Calculated properties

| formula | space group | system | method | computed largest gap near E_F [eV] | computed HOMO-LUMO energy gap ΔE_HL [eV] |
|---|---|---|---|---|---|
| Zn2BiSbO6 | R-3, rhombohedral | - | HSE06 | 3.466 | 3.466 |
| Sc4InAlN6 | P2/m, monoclinic | neutral Sc vacancy (site 1 of 2), calculated in a cell of 24 atoms | HSE06 | 2.248 | 0.000 |